Simulation summary

tetragonal LiAgF2 [I-42d, No. 122] was studied in DFT-PBE, where its lattice constant a equals 5.193 Å, its density equals 4.589 g/cm³, its mean distance to the nearest neighbour equals 2.002 Å and its mean distance from Ag to its 4 nearest neighbours equals 2.382 Å.
Within PBE+D3(BJ), Hf2VS6 [C2/m] is found to have a lattice constant a of 12.91 Å, a lattice constant b of 3.489 Å, a lattice constant c of 8.269 Å, a density of 5.546 g/cm³, a mean distance to the nearest neighbour of 2.454 Å and a β of the conventional cell of 105.2 °.